compound; symmetry; method; real part of the dielectric function at 633 nm; imaginary part of the dielectric function at 633 nm
cubic Zr₃Al₂O; P4₁32; r2SCAN; 2.6; 20
La6CuAg5; Cmmm; r2SCAN; -3.2; 12
orthorhombic YIr₂Si₄; Pnma; r2SCAN; 11; 13
rhombohedral La₂Cu₁₅Zn₂; R-3m; r2SCAN; -12; 12
orthorhombic Pd₄Cu₃Te; Fmmm; r2SCAN; -7.5; 21
hexagonal TiPt₃; P6₃/mmc; r2SCAN; 17; 42
Sc3Cu4Sn2; P-62m; r2SCAN; -0.05; 20
rhombohedral Rb₂PaTe₃O₁₂; R-3m; r2SCAN; 3.2; 0.27
Ag7Au5; Pmm2; r2SCAN; -15; 1.8
orthorhombic YSc₅Ir₆; Cmmm; r2SCAN; -9.4; 11
Zr4GaSnN2; P-6m2; r2SCAN; 3.9; 20
hexagonal TiRhGa; P6₃/mmc; r2SCAN; -3.3; 22
Zr6GaBi2; P-62m; r2SCAN; -1.7; 23
V2Mn2Ga; I4mm; r2SCAN; 12; 24
monoclinic Au₂ZnBi; P2₁/m; r2SCAN; -13; 25
orthorhombic RbYbHfF₇; Cmcm; r2SCAN; 2.2; 0.07
CaLa4Bi5; Immm; r²SCAN+rVV10; 6.4; 8.1
hexagonal Y₃NiHg₂In₃; P-62m; r2SCAN; -2.3; 15
orthorhombic Sb₃Te; Pmm2; r²SCAN+rVV10; -31; 18
hexagonal TmPt₂Sn; P6₃/mmc; r2SCAN; -4.3; 13
CaB4; P4/mbm; r2SCAN; 5.8; 6.4
hexagonal Nb₂Fe₃Rh; P6₃/mmc; r2SCAN; -3.2; 28
monoclinic Sr₃Pd₄Al₂; C2/m; r2SCAN; -7.2; 7.2
orthorhombic LaPdZn₄; Pmma; r2SCAN; -7.4; 21
tetragonal Sc₂Ti₂Ge₂C; I4/mmm; r2SCAN; 7.2; 17
monoclinic CaMg₃In₉; C2/m; r2SCAN; -29; 25
hexagonal CaPt₆CuB₂; P6/mmm; r2SCAN; -9.2; 19
monoclinic Sc₆As₂Se₃S; C2/m; r2SCAN; 2.1; 4.1
La4CBi2; I4/mmm; r²SCAN+rVV10; 9.5; 9.1
HfIrAl; Pnma; r2SCAN; 2.9; 20
hexagonal SrMgSn; P-62m; r2SCAN; 0.94; 33
orthorhombic Ca₇Bi₃N₂; Cmmm; r²SCAN+rVV10; 7.9; 3.0